Computed values

When O substituting for N in Hf2N2S [P63/mmc] (1 in 12) is calculated with MACE-MPA-0 (machine-learned potential), the substitutional energy is -2.13 eV.
We ran GGA-PBE on Al substituting for Sn in SnGe3 [P63mc] (25% Al) and found that its length of lattice vector a is 4.184 Å, its lattice parameter c is 13.85 Å, its average distance from the dopant site to its 4 nearest neighbors is 2.544 Å and its change in average atomic volume is -2.400 %.
We ran PET-OMAD-S+D3(BJ) (machine-learned potential) on a sheet of In2GaSe2S [Cm] (1 layer) and found that its E_f is -0.40 eV atom⁻¹.
We ran r2SCAN meta-GGA on RhRu9 [P-6m2] and found that its length of lattice vector a is 2.707 Å and its lattice parameter c is 21.39 Å.